DFT results

Compound  Space group  Case  Functional  Remark  Result
one Ir atom on free-standing pristine monolayer 1T-TiS2  -  where it lands  r2SCAN+rVV10  this method missed its lab check  magnitude of z relative to the sheet midplane 1.89 Å
amorphous 1:2:1 indium-gallium-zinc oxide  -  O atom (bonded to 2 In, 1 Ga and 1 Zn; 2.74 Å from the defect) at an O vacancy holding two H (charge 0; as two H on metals; the missing O was bonded to 1 Ga and 3 Zn; nearest metals Zn at 1.7 Å, Zn at 1.9 Å, Zn at 1.9 Å, Ga at 2.4 Å and In at 3.5 Å)  LAK on r2SCAN geometries  such values missed their lab check; a learned potential made the glass; includes a lasting rearrangement of the glass  ¹⁷O QCC (C_Q) 1.29 MHz
HCOOH/Cu(111)  -  -  r2SCAN+rVV10//rev-vdW-DF2  the same calculation in rev-vdW-DF2 missed its lab check on binding energies  harmonic Gibbs free energy of adsorption at 10 Pa and 200 °C 0.54 eV; harmonic Gibbs free energy of adsorption at 10 Pa and 300 °C 0.77 eV; harmonic Gibbs free energy of adsorption at 10 Pa and 400 °C 1.00 eV
Y on free-standing graphene with an N_4 divacancy (N substituting rim carbons)  -  -  rev-vdW-DF2 on r2SCAN+rVV10 geometries  not checked against measurements; leaving the opening costs more  energy barrier for passing through the monolayer from the landing site 2.35 eV
an isolated pair of neutral V and Cu atoms  -  lowest electronic state found  scalar-relativistic r2SCAN  -  energy of the HOMO with the atoms 1.8 Å apart -3.77 eV; energy of the HOMO with the atoms 2 Å apart -3.83 eV
RuCp2 adsorbed on fluorinated monoclinic ZrO2(-111), with 18.0 F per nm²  -  adsorbed without dissociation, 0.75/nm²  rev-vdW-DF2//r2SCAN+rVV10  not checked against measurements; the surface is metastable, as it has a lower form; a bond of the surface opens  binding energy to the surface (negative if bound) -0.78 eV
the reaction PF* → F* + P* on Ni/Si-terminated NiSi(111)  -  -  harmonic transition-state theory on rev-vdW-DF2  this method missed its lab check on barriers  200 °C forward rate constant, log10(k/s⁻¹) 8.1; 300 °C forward rate constant, log10(k/s⁻¹) 8.9; 400 °C forward rate constant, log10(k/s⁻¹) 9.4; log10 kb (s⁻¹ per site, unit coverages) at 300 °C -6.0
an antiparallel bilayer of HfS2 on GaS in AbbA CbA stacking  -  sites lettered from the bottom, anions in capitals, strained to a common lattice  r2SCAN+rVV10  not checked against measurements  calculated VBM–CBM gap 1.19 eV
Si(100) 2×1 with both atoms of every dimer bearing one F  -  etch step (*Si)2(*SiF)SiF + HF(g) → (*Si)(*SiF)SiF2 + *SiH (HF breaking the Si-Si back bond), surface area of 1.18 nm² per cell  transition-state theory on HSE06-D3(BJ)//r2SCAN+rVV10  r2SCAN+rVV10 missed its lab check on barriers  log10(rate/s⁻¹) per free site, from the gas at 1 Torr and 25 °C -18.8; log10(rate/s⁻¹) per free site, from the gas at 1 Torr and 250 °C -9.4; log10(rate/s⁻¹) per free site, from the gas at 1 Torr and 600 °C -4.4; common logarithm of the elementary-step rate constant in s⁻¹ at 25 °C, referenced to the adsorbed state -14.1; common logarithm of the elementary-step rate constant in s⁻¹ at 250 °C, referenced to the adsorbed state -2.8; common logarithm of the elementary-step rate constant in s⁻¹ at 600 °C, referenced to the adsorbed state 3.2
bare tungsten(110)  -  reaction HfCp(NMe2)3 → Hf(C5H5)(NMe2)2* + NMe2* (HfCp(NMe2)3 = (cyclopentadienyl)tris(dimethylamido)hafnium) at a full inhibitor layer of butylamine (bound by BuNH2 → C4H10N* + ½ H2; 6.1 per nm²), less one molecule per cell,, cell footprint 1.48 nm², gas pressure set to 10 Pa  transition-state theory on rev-vdW-DF2//r2SCAN+rVV10  not checked against measurements; from a constrained structure, not a true saddle; with estimated vibrations  common logarithm of the forward reaction rate coefficient (per second, from the adsorbed state) at 250 °C -65.6
bare (110) face of NiAl  -  C atom (in CF; bonded to F, and to 2 Ni and 2 Al of the surface) of reacted CF2 (split into CF (on Al and Ni) and F (on Al)), adsorbed at an areal density of 1.08/nm²  RPBE ΔSCF on r2SCAN+rVV10 geometries  not checked against measurements; other products may be lower  C 1s CLS relative to C coordinated to 2 F in an isolated CF2 molecule, with the pre-adsorption surface work function added -8.78 eV
cubic Ge  Fd-3m, #227  perfect 0° (screw) dislocation, Burgers vector 1/2⟨110⟩, line along ⟨110⟩, core structure: shuffle set, in the middle of a six-membered ring, dipole array with cores 19 Å apart  HSE06 on r2SCAN geometries  not checked against measurements; the cell has little or no gap, so it may not be converged  dislocation line energy (core + elastic) 0.959 eV/Å
the reaction Rh(CH2CHCH2)(CO)2(g) + 2 Al(CH3)2Cl(g) → RhAl(s) + Al(CH3)Cl2(g) + CH3CHCH2(g) + 3/2 C2H2(g) + 2 CO(g) + 5/2 H2(g)  -  -  RPBE//rev-vdW-DF2  this method missed its lab check, putting depositions too far uphill  electronic energy of reaction 3.51 eV; reaction free energy ΔG(T = 200 °C, pi = 1 bar for each gas) 0.08 eV; reaction free energy ΔG(T = 300 °C, pi = 1 bar for each gas) -0.51 eV; reaction free energy ΔG(T = 400 °C, pi = 1 bar for each gas) -1.10 eV
Si(001)-(2×1)-H surface, one C atom located just below the surface reaction site  -  reaction PH3(g) + H* → PH2* + H2(g) (exchange with a surface group; the two bonds swap partners) at a surface Si atom, A = 2.36 nm² per surface cell  transition-state theory on rev-vdW-DF2//r2SCAN+rVV10  not checked against measurements  log10(rate/s⁻¹) per free site from the gas at 1 Torr, 400 °C -10.4; log10(rate/s⁻¹) per free site from the gas at 1 Torr, 600 °C -7.3; log10(rate/s⁻¹) per free site from the gas at 1 Torr, 800 °C -5.3; log10(rate/s⁻¹) per free site from the gas at 1 Torr, 1000 °C -3.9
gas-phase reaction Al(iPr-amd)I2 → AlI2 + iPr-amd  -  iPr-amd: N,N'-diisopropylacetamidinate  a collision-limit estimate on PBE0-D3(BJ) with Lindemann falloff  not checked against measurements  log10 of the upper-bound rate coefficient in s⁻¹ (300 °C, 100 Pa N2 buffer gas) -24.3
bare, unpassivated (0001) surface of the α polymorph of Al2O3  -  Mo atom (in Cl4Mo; bonded to 4 Cl, and to 3 O of the surface) of the adsorbed product of the step MoCl5 → MoCl4* + Cl*, adsorbed at an areal density of 0.73/nm²  PBEsol ΔSCF on r2SCAN+rVV10 geometries  not checked against measurements; the product may have lower forms; less sure, as electrons probably drifted into a level that the hole pulls down; about the mean of a spin-split line; functionals disagree widely; less sure for a transition metal in a compound  core-level Mo 3d5/2 binding-energy shift (relative to Mo bonded to 6 C in gaseous hexacarbonylmolybdenum) 1.59 eV
hydrogenated amorphous silicon carbon nitride (SiCN:H) with 21 at.% H (model composition Si46N32C26H28)  -  reaction Si-C + HF → Si-F + H-C of one molecule with one Si-C bond, lowest among the bonds of this kind examined  r2SCAN+rVV10  this method missed its lab check on reaction energies; the glass is a bond-switching model; this glass's gap and easiest reactions may be those of defects  ΔE_rxn (vs. free molecule + empty glass, negative = favourable) -2.38 eV
gaseous Nb(NtBu)F2  -  name: (tert-butylimido)difluoroniobium  ωB97M-V without VV10//ωB97X-D3(BJ)  not checked against measurements  static isotropic electronic polarizability α_iso 15.2 Å^3
clean (110) surface of tantalum  -  C atom (in C8H10O2Ru; bonded to 2 H, C and Ru; one of 2 alike) of the adsorbed product of the step Ru(dmbd)(CO)3 → Ru(dmbd)(CO)2* + CO* (dmbd = 2,3-dimethylbutadiene), adsorbed at an areal density of 0.81/nm²  r2SCAN ΔSCF on r2SCAN+rVV10 geometries  not checked against measurements; the product may have lower forms  core-level C 1s binding-energy shift (relative to C bonded to 2 H, C and Ru in gaseous Ru(dmbd)(CO)3, after adding the adsorbate-free surface's work function) -1.33 eV; initial-state part of the C 1s shift (relative to C bonded to 2 H, C and Ru in gaseous Ru(dmbd)(CO)3, after adding the adsorbate-free surface's work function) 0.83 eV; final-state (screening) part of the C 1s shift (relative to C bonded to 2 H, C and Ru in gaseous Ru(dmbd)(CO)3, after adding the adsorbate-free surface's work function) -2.16 eV
elementary step CO2* → CO* + O* on O-covered Ru(0001) with 5.9 preadsorbed O atoms per nm²  -  in-plane cell area 1.02 nm²  RPBE//rev-vdW-DF2  the barrier may be too high, as the path starts above the reactants' lowest state; it binds differently on the clean surface  ETS(covered) − ETS(clean), both relative to the gas phase 0.80 eV
reaction AlCl3* + ScI3* → AlCl3I* + ScI2* on the Al/Sc-terminated Al3Sc(111) surface  -  -  RPBE//rev-vdW-DF2  this method puts whole depositions too far uphill  ΔE of reaction with adsorbates at infinite separation 1.13 eV
alpha-Ga2O3  R-3c, #167  Zn_Ga center  r2SCAN with HSE06 band edges  this method missed its lab check  maximum stable charge state 1 e; lowest stable charge state q -1 e
O at the 52.2° Σ75 (3 -4 0)/(2 -11 10) asymmetric GB in bcc Mo  -  energetically lowest configuration sampled, 1.34 solute atoms per square nanometre  DFT (r2SCAN)  -  minimum O-Mo distance 2.04 Å; Bader charge averaged over the oxygen impurity atoms -1.22 e; mean volume of the Voronoi polyhedra centred on solute oxygen atoms 11.6 Å^3
wurtzite ZnO  P63mc  Ge on Zn's site, charge +2, no free-carrier scattering, 1e20 defects/cm³  PBEsol (partly with r2SCAN force constants) + T-matrix and Boltzmann transport  the same calculation in r2SCAN missed its lab check on dopants that give free carriers; the defect's scattering is probably a little low  average phonon-defect scattering rate at 1.5 THz due to force-constant changes only 1.3 ns⁻¹; average phonon-defect scattering rate at 2 THz due to force-constant changes only 4.6 ns⁻¹; average phonon-defect scattering rate at 3 THz due to force-constant changes only 41 ns⁻¹; average phonon-defect scattering rate at 4 THz due to force-constant changes only 46 ns⁻¹
a 2-atom Ag cluster on monolayer MoS2  -  lowest form found, unreacted with the surface  r2SCAN+rVV10  this method missed its lab check  Eb/n relative to isolated adatoms (positive = attractive) 0.51 eV; single-atom removal energy, referenced to an isolated adatom on the surface 1.02 eV; energy per atom relative to the bulk metal 1.79 eV; binding energy per atom relative to free atoms (positive = bound) 1.38 eV
a Ga dangling bond (backed by two As and one O) near the interface of Al2O3 on Ga-terminated GaAs(001)  -  0.8 Å into the GaAs from interface 1, the upper cation-terminated (001) face of GaAs against Al2O3, total charge 0, reaction: Ga• + H2O → Ga-OH + H  LC-ωPBE  one path at one site in one model; the released atom ends up bonded, not free; an end point may not be fully relaxed; the products have a lower arrangement; not checked against measurements  reaction energy ΔEr (EFS − EIS) 0.56 eV
undercoordinated C site (three Si neighbors, one dangling bond) to which H has been added near the boundary between SiO2 and the polar planes of 4H-SiC (model 3)  -  depth 0.9 Å in the 4H-SiC, SiO2 on C-face (000-1), interface 2  DFT (r2SCAN)  one site in one model; a lower structure may be missing; the same calculation in HSE06 missed its lab check  passivation reaction energy Er w.r.t. H2 molecules, with the Fermi energy at the centre of the 4H-SiC band gap (negative values exothermic) -2.07 eV
Lu-doped layered hexagonal GaN (8.33% of cation sites, layers held flat)  -  fully relaxed, single Ga44Lu4N48 SQS  r2SCAN+rVV10  -  effective coordination number of gallium 3.6; mean bond length at Ga sites 1.953 Å; effective coordination number of lutetium 4.6; mean bond length at Lu sites 2.182 Å; effective coordination number of nitrogen 3.6; mean bond length at N sites 1.964 Å
layer of Br adatoms on the Al-terminated (110) surface of Al3Ta  -  in-plane cell area 1.4 nm²  RPBE//rev-vdW-DF2  not checked against measurements  mean formation energy per adsorbate at 0.7 per nm², against Br2(g) -1.92 eV; mean formation energy per adsorbate at 2.9 per nm², against Br2(g) -1.81 eV; mean formation energy per adsorbate at 4.3 per nm², against Br2(g) -1.75 eV
substitution of C6H5O⁻ for H2O in aqueous [Ru(H2O)6]³⁺ to form [Ru(C6H5O)(H2O)5]²⁺  -  ligand, in any protonation state: phenolate  ωB97M-V/C-PCM//B3LYP-D4 with no outer waters  the same calculation in ωB97M-V/SMD missed its lab check  log10 of the stability constant at 25 °C 32.0
Ge-doped antipolar orthorhombic Pbca ZrO2 with 12.5% of the cation sites occupied by Ge  -  fully relaxed, single Zr28Ge4O64 SQS  DFT (r2SCAN)  not checked against measurements; the monoclinic phase is strongly distorted  energy relative to the m-phase 82.6 meV per formula unit
amorphous InGaZnO4  -  In atom (with a share of the trapped electrons; neighbours O at 2.16, 2.21, 2.32 and 2.33 Å; nearest metal Zn at 2.73 Å; 1.9 Å from the defect) at an O vacancy (charge 0; the missing O was bonded to 2 In, 1 Ga and 1 Zn; nearest metals In at 1.9 Å, Zn at 2.0 Å, Ga at 2.0 Å, In at 2.1 Å and Zn at 3.3 Å)  r2SCAN ΔSCF  not checked against measurements; a learned potential made the glass  EB(In 3d) − ⟨EB(In 3d, defect-free film)⟩ -0.02 eV